FE Hf0.5Zr0.5O2 (orthorhombic, Pca21, (001) orientation) contacted on both sides by TaC(001) electrodes shorted together, 8 cation planes, ordered alloy model, TaC in the rock-salt structure strained to fit the film, abrupt interfaces with a single polar domain, P counted from cubic fluorite, plane numbering from the interface the polarization is directed away from | r2SCAN+rVV10 (remark: not checked against measurements; the electrode is strained by up to 5.3%) | average Bader charge of the cations in cation plane 1 2.58 e | average Bader charge of the cations in cation plane 2 2.67 e | average Bader charge of the cations in cation plane 3 2.68 e | average Bader charge of the cations in cation plane 4 2.67 e | average Bader charge of the cations in cation plane 5 2.67 e | average Bader charge of the cations in cation plane 6 2.67 e
RuCp2 adsorbate on the bare Ti(0001) surface, molecular adsorbate, areal density 0.84 nm⁻² | vdW-DF2 (remark: partly dissociated, with a bond stretched by over 18%) | shortest bond from adsorbate Ru to surface Ti 2.30 Å